DFT results

Crystal & Case & Functional & Remark & Bader charge of the molecule [e] & Share of the free molecule's spin that stays on it & Bond length in the molecule [Å] & Largest displacement of an atom of the glass [Å] & Strain energy of the glass [eV] \\
\hline
GeSe2 in the amorphous state & one triplet O2 molecule, saddle-point configuration at one amorphous cell's bottleneck, nearest atom 2.46 Å from the bottleneck center in the gas-free matrix, minimum penetrant–matrix distance O–Se 2.88 Å & r²SCAN+rVV10 & a learned potential made the glass; the search can miss sites where the gas takes an electron or reacts; the top is approximate, as no saddle converged & -0.15 & 0.95 & 1.235 & 0.80 & 0.21 \\